CH3C(C)CHC(C)CH2_ads on ruthenium (10-15)
functional: RPBE//rev-vdW-DF2
remark: the same calculation in rev-vdW-DF2 missed its lab check
formation energy (against CH4(g) and H2(g)): 7.06 eV